Simulation summary

When the reaction Ru(tmm)(CO)3 → Ru(tmm)(CO)2* + CO* (Ru(tmm)(CO)3 = tricarbonyl(trimethylenemethane)ruthenium) at a full inhibitor layer of methanethiol (bound by MeSH → CH3S* + ½ H2; 6.3 per nm²) on bare ruthenium(0001) (10 Pa gas pressure, 1.57 nm² cell) is calculated with transition-state theory on rev-vdW-DF2//r2SCAN+rVV10 (remark: not checked against measurements; from a constrained structure, not a true saddle; the inhibitors move aside, over an unknown barrier; the top may be a constrained point on the way into the layer; with estimated vibrations), the Arrhenius activation energy of the reaction from the adsorbed state (250 °C) is 1.99 eV, the log10 of the rate constant of the reaction from the adsorbed state in s⁻¹ (250 °C) is -6.4 and the log10 of the forward rate per site in s⁻¹, ignoring the reverse reaction (250 °C) is -18.0.
We ran B2GP-PLYP-D3(BJ)//ωB97X-D3(BJ) on gaseous MoO2Me (name: methyldioxomolybdenum) (remark: not checked against measurements; a ground state's spin is unsure; spin-contaminated) and found that its anion vertical detachment energy is 2.42 eV.
We ran r2SCAN on the 10 O atoms (those within 4 Å of the defect) at an O vacancy (charge 0; the missing O was bonded to 2 In and 1 Zn; nearest metals Zn at 1.6 Å, In at 1.9 Å, In at 2.5 Å, Ga at 3.0 Å and Ga at 3.5 Å) in low-density amorphous InGaZnO$_4$ (4.75 g/cm³) (remark: not checked against measurements; a learned potential made the glass) and found that its mean initial-state O 1s binding-energy shift (relative to the same atoms without the defect) is 0.03 eV.
We ran transition-state theory on HSE06-D3(BJ)//r2SCAN+rVV10 on the reaction [C2H3O2]* + Hf(OtBu)4 → OtBu* + [C2H3O2]Hf(OtBu)3 (Hf(OtBu)4 = tetrakis(tert-butoxo)hafnium) at a full inhibitor layer of acetic acid (bound by AcOH + NH2* → C2H3O2* + NH3; 4.3 per nm²) on amorphous Si3N4 with 4.3 NH2 and 4.3 NH per nm² (1.16 nm² cell, gas at 10 Pa) (remark: not checked against measurements; a higher saddle may lie on the way; crowded by its periodic images; from a constrained structure, not a true saddle; its edge-sharing tetrahedra may be unusually reactive; one patch of a glass that a learned potential made; the slab has a lower form; with estimated vibrations) and found that its log10 of the rate constant of the reaction from the adsorbed state in s⁻¹ (250 °C) is -18.6.
When the removal of one surface atom as Cu(g) on Cu(100) slab, initially bare, with Br surface coverage of 7.9 atoms per square nanometre (1.01 nm² supercell) is calculated with r2SCAN+rVV10 (remark: not checked against measurements; an upper bound), the removal energy (at the easiest site found, with any ligands taken from the surface) is 4.53 eV.
When Mg at the coincidence boundary between Mo (110) and Ru (0001) (substituting on the most compressed Mo site, one solute atom per 1.05 nm², matched at 15:16 surface cells, rotated by 24.7°, Ru strained by 3% and 0.9%) is calculated with r2SCAN (remark: not checked against measurements; an idealized interface, with no sites tried inside the Ru), the segregation energy from a substitutional site in bulk Mo (negative if bound) is -0.16 eV.
We ran r2SCAN+rVV10//rev-vdW-DF2 on the elementary step CH$_3$NH* → CH$_3$* + NH* on IrAl(110) with mixed Al/Ir termination (remark: not checked against measurements) and found that its reaction energy (each species adsorbed separately) is -0.14 eV.
When the gas-phase reaction SnPh4 → SnPh3 + Ph is calculated with PBE0-D3(BJ) (remark: not checked against measurements), the bond dissociation enthalpy at 298 K is 321.6 kJ/mol and the reaction entropy at 298 K and 1 bar is 193 J/(mol K).
We ran ωB97M-V/SMD//B3LYP-D4 with 12 explicit outer waters on [Ru(C$_2$H$_3$N$_3$)(OH)(H$_2$O)$_4$]²⁺ dissolved in water (octahedral, doublet, ligand bound by 1 ring N, protonated at ring N; ligand, in any protonation state: 1,2,3-triazole) and found that its total intrinsic atomic orbital charge on the outer waters is 0.55 e.
When the reaction GaCl3(g) → GaCl2* + Cl* (dissociative adsorption; GaCl2 goes to the N rest atom and Cl to the Ga adatom) at an adatom and the nearest rest atom (bare Ga and bare N) on clean GaN(000$\bar{1}$)-(2×2) surface with Ga adatoms (1.05 nm² supercell) is calculated with transition-state theory on RPBE//r2SCAN+rVV10 (remark: r2SCAN+rVV10 missed its lab check on barriers), the log10 of the rate constant of crossing the barrier in s⁻¹ (from the adsorbed state, 700 °C) is 12.0, the log10 of the rate constant of crossing the barrier in s⁻¹ (from the adsorbed state, 900 °C) is 12.2 and the log10 of the rate constant of crossing the barrier in s⁻¹ (from the adsorbed state, 1100 °C) is 12.3.
We ran r2SCAN on an O atom (neighbours Zn at 1.98 Å (which has 3 O), In at 2.08 Å (6 O), In at 2.16 Å (6 O); 3.37 Å from the defect) at an O vacancy (charge 0; the missing O was bonded to 1 In and 2 Zn; nearest metals In at 1.8 Å, Zn at 1.8 Å, Zn at 2.2 Å, Zn at 2.8 Å and In at 3.4 Å) in amorphous mixed oxide of indium, gallium and zinc in the atomic proportions 1:1:2 (remark: not checked against measurements; a learned potential made the glass; with the core hole its sign may differ) and found that its initial-state O 1s binding-energy shift (relative to its element's mean in the defect-free film) is -0.63 eV and its initial-state O 1s binding-energy shift (relative to the same atom without the defect) is -0.47 eV.
When the initial uptake of Mo(C6H6)2 with no inhibitor on Mo(110) (clean) vs. a-HfO$_2$ (6.7 OH nm⁻²) (under 10 Pa of precursor) is calculated with transition-state theory on r2SCAN+rVV10 (no better than guessing on published processes) (remark: this method missed its lab check on sticking probabilities; first steps on ideal surfaces, not a film's selectivity; one patch of a glass that a learned potential made; this approach missed its lab check on selectivity; uptake on HfO2 is rough; uptake on Mo(110) may be too high), the log10 of the uptake rate on Mo(110) over that on HfO2 (250 °C) is 9.5 and the log10 of the uptake rate on Mo(110) over that on HfO2 (350 °C) is 8.6.
When an isolated neutral Ca–Pb atom pair (lowest-energy state found, with respect to the isolated atoms) is calculated with scalar-relativistic ωB97M-V (remark: not checked against measurements), the interaction energy (0.7 Å apart) is 753.4 eV, the interaction energy (0.8 Å apart) is 459.7 eV and the interaction energy (0.9 Å apart) is 293.3 eV.
We ran B2GP-PLYP-D3(BJ)//ωB97X-D3(BJ) on the gas-phase dissociative ionization e⁻ + B(CH2tBu)Cl2 → BCl2⁺ + CH2tBu + 2 e⁻ (remark: not checked against measurements) and found that its thermochemical threshold energy at 0 K is 11.63 eV.
We ran LDA on r2SCAN+rVV10 geometries on a shorted capacitor of tetragonal (P4mm) BaTiO3 (001) between SrO-ended SrRuO3(001) electrodes (17 cation planes thick, ending in TiO2, cubic perovskite SrRuO3 strained to fit the film, abrupt single-domain model, with Hf in place of all the outermost cations at its top interface, polarized away from the top interface) (remark: the same calculation in HSE06 missed its lab check; a band edge may be pinned at the Fermi level) and found that its electron barrier (interface that the polarization points away from) is 0.68 eV, its electron barrier (interface that the polarization points toward) is 0.10 eV, its hole barrier (interface that the polarization points away from) is 1.08 eV and its hole barrier (interface that the polarization points toward) is 1.66 eV.
We ran rev-vdW-DF2 on r2SCAN+rVV10 geometries on the reaction Al-O + H2O → Al-OH + H-O of one molecule with one Al-O bond in amorphous Zr2Al2O7 (at one 2.08 Å bond picked as typical, with the attacked Al bonded to 5 O, and the leaving O to 2 Al and 2 Zr at angles of 91°, 94° and 109° to the bond) (remark: the same calculation in r2SCAN+rVV10 missed its lab check on reaction energies; a learned potential made the glass; other bonds change too; the search is unsure in glasses with a metal) and found that its reaction energy (from the free gas and the empty glass, negative if favourable) is 0.83 eV.
We ran PBEsol on polar Pca2₁ HfO$_2$ with cation-site Al and anion-site F fractions of 6.25% and 3.12% respectively (zero stress, single Hf$_{30}$Al$_2$O$_{62}$F$_2$ SQS, lowest-energy unconstrained switching path found, 32 f.u. reversed) (remark: not checked against measurements) and found that its switching barrier is 60.4 meV per formula unit.
When polar orthorhombic (Pca21) ZrO2 with Al on 6.25% of the cation sites and compensating vacancies on 1.56% of the O sites, with the dopants filling adjacent cation planes in turn, normal to the polar phase's b axis (stress-free, Zr30Al2O63 cell) is calculated with PBEsol (remark: not checked against measurements), the Hill bulk modulus is 190 GPa and the Hill shear modulus is 87 GPa.
We ran optB88-vdW//rev-vdW-DF2 on Ti(HN(CH3)2)(N(CH3)2)N adsorbed on N/Ti-terminated TiN(100) (remark: the same calculation in rev-vdW-DF2 missed its lab check) and found that its formation energy (against Ti(s), CH4(g), NH3(g) and H2(g)) is 0.88 eV.
When the reaction N-H* + HfCp(NMe2)3 → N-Hf(NMe2)3* + CpH (HfCp(NMe2)3 = (cyclopentadienyl)tris(dimethylamido)hafnium) on AlN(0001) with every outermost Al atom capped, 75% by NH$_2$ and 25% by NH$_3$ (surface cell area 1.00 nm²) is calculated with r2SCAN+rVV10 (remark: not checked against measurements; other bonds change too; the polar slab has an unscreened field), the reaction energy (from the separated reactants to the separated products) is 0.68 eV.
When the AlF⁺ + OH + 2e⁻ channel in electron ionization of gas-phase AlF(OH) is calculated with B2GP-PLYP-D3(BJ)//ωB97X-D3(BJ) (remark: not checked against measurements), the thermochemical threshold energy at 0 K is 12.89 eV.
We ran PBE0-D3(BJ)/SMD//B3LYP-D4 on the cleavage of the Ge–H bond in the SiGe cluster model Ge(SiH$_3$)$_3$–H by HF in aqueous solution (microsolvated by 3 additional H2O, c(etchant) = 1 mol/L, direct path without an adduct) (remark: this method missed its lab check) and found that its Gibbs energy of the reactant complex relative to the separated reactants (25 °C) is 32.1 kJ/mol, its Gibbs energy of the transition state relative to the separated reactants (Ge-F forms, Ge-H breaks and H transfer, 25 °C) is 146.0 kJ/mol and its Gibbs energy of the product complex relative to the separated reactants (25 °C) is 43.6 kJ/mol.
We ran harmonic transition-state theory on optB88-vdW//rev-vdW-DF2 on the reaction MoCp(CO)2(NO)* → Mo(cyclo[CCHCHCHCH])(CO)2(NO)* + H* on Mo(110) precovered with 11.4 H per nm² (supercell area of 1.75 nm²) (remark: the same calculation in rev-vdW-DF2 missed its lab check on clean surfaces' barriers; an adsorbed state may be short-lived; the barrier may be too high, as the path starts above the reactants' lowest state; may be too fast, as any rise to the separated fragments isn't counted) and found that its log10 of the forward rate constant in s⁻¹ (200 °C) is -4.6, its log10 of the forward rate constant in s⁻¹ (300 °C) is -1.5 and its log10 of the forward rate constant in s⁻¹ (400 °C) is 0.8.
We ran ωB97M-V//r2SCAN+rVV10 on the reaction Si2H6(g) → SiH3* + SiH3* (dissociative adsorption; SiH3 goes to the Si atom and SiH3 to the C atom) at the two atoms of one dimer (bare Si and bare C) on otherwise H-passivated Si(001)-2×1 surface (2.36 nm² supercell) (remark: not checked against measurements) and found that its adsorption energy before reaction (negative if bound) is -0.63 eV and its reaction energy (from the separated reactants to the product) is -2.87 eV.
We ran r2SCAN with HSE06 band edges on Ni at an interstitial site in bixbyite indium oxide (remark: a lower state may be missing; a charge may not be stable; an unsure finite-size correction; the carriers may be the host's own) and found that its zero phonon line (electron capture at charge +3) is 2.39 eV, its relaxation energy (electron capture at charge +3) is 0.97 eV and its emission width at 300 K (electron capture at charge +3) is 0.61 eV.
When a Zn atom (bonded to 4 O; 3.04 Å from the defect) at interstitial H (charge -1; as H on metal; nearest metals Zn at 1.7 Å, In at 1.8 Å, Zn at 3.0 Å, In at 3.2 Å and In at 3.3 Å) in non-crystalline In-Zn oxide of metal composition In:Zn = 2:1 is calculated with r2SCAN (remark: such values missed their lab check; a learned potential made the glass; usually not the lowest form at this charge; the sign means little, as η is near 1), the quadrupole coupling C_Q of ⁶⁷Zn is 25.1 MHz and the field-gradient asymmetry η is 0.90.
When loss of one H atom from adsorbed CH$_3$CH$_2$CH$_2$CH$_2$ to the surface, forming CH$_3$CH$_2$CH$_2$CH* and H*, on Al-terminated RuAl(100) is calculated with harmonic transition-state theory on RPBE//rev-vdW-DF2, the log10 of the forward rate constant in s⁻¹ (200 °C) is -6.3, the log10 of the forward rate constant in s⁻¹ (300 °C) is -2.9, the log10 of the forward rate constant in s⁻¹ (400 °C) is -0.6 and the log10 of the backward rate constant in s⁻¹ (300 °C, per site at unit coverages) is 2.7.
When initially pristine α-Al$_2$O$_3$(0001) after substitution of 2 Br for each of 2.9 O atoms per nm² (1.37 nm² supercell) is calculated with r2SCAN+rVV10 (remark: a rebuilt layer, which a real surface needn't reach; from a provisional projection), the mean Br-Al ICOHP (added Br bonded to 1 Al) is -7.47 eV and the mean Br-Al bond order ICOBI (added Br bonded to 1 Al) is 1.00.
When the reaction O-H* + Si(nBu)(OH)3 → O-Si(nBu)(OH)2* + H2O (Si(nBu)(OH)3 = butyltrihydroxysilane) on methylated a-SiO$_2$ (SiOCH model) with 2.8 Si-CH$_3$ and 1.4 OH per nm² (surface cell area 1.45 nm²) is calculated with HSE06-D3(BJ)//r2SCAN+rVV10 (remark: not checked against measurements; one patch of a glass that a learned potential made; the slab may have a lower form), the reaction energy (from the separated reactants to the adsorbed products) is -0.84 eV, the reaction energy (from the separated reactants to the separated products) is -0.59 eV, the reaction energy (from the separated reactants to the separated products, with the surface annealed) is -0.73 eV and the desorption energy of the gaseous product is 0.26 eV.
When the Si vacancy on Ni/Si-terminated fluorite NiSi2(110) (ideal cut) is calculated with RPBE + transition-state theory with r2SCAN vibrations (remark: the same calculation in r2SCAN missed its lab check on pure metals' adatoms; which defect holds an off-stoichiometry is unsure; this ideal face wouldn't be stable in equilibrium), the log10 of the surface mass-transport diffusivity δD in cm³/s at 100 °C (along [-110], stoichiometric crystal) is -32.9, the log10 of the surface mass-transport diffusivity δD in cm³/s at 300 °C (along [-110], stoichiometric crystal) is -24.3 and the log10 of the surface mass-transport diffusivity δD in cm³/s at 400 °C (along [-110], stoichiometric crystal) is -22.0.
When the asymmetric 46.4° grain boundary (12 -11 5)/(16 -3 -5) (Σ29) in fluorite CoSi2 is calculated with LAK + Landauer transport (remark: the same calculation in r2SCAN missed its lab check on pure metals' clean boundaries; a lower structure may exist), the specific resistance is 2.13 fΩ m², the mean electron reflection probability (incident from the (12 -11 5) grain) is 63.4 %, the mean electron reflection probability (incident from the (16 -3 -5) grain) is 62.6 % and the Landauer conductance per area is 0.2958 ×10¹⁵ S/m².
We ran detailed balance with unit sticking on optB88-vdW//rev-vdW-DF2 on CH3CH(OH)CH2NCH2 adsorbed on Ni-terminated δ-Ni2Si(100) (axes b < a < c) (remark: the same calculation in rev-vdW-DF2 missed its lab check on binding energies) and found that its log10 of the desorption rate constant in s⁻¹ (200 °C) is -1.5, its log10 of the desorption rate constant in s⁻¹ (300 °C) is 1.9 and its log10 of the desorption rate constant in s⁻¹ (400 °C) is 4.2.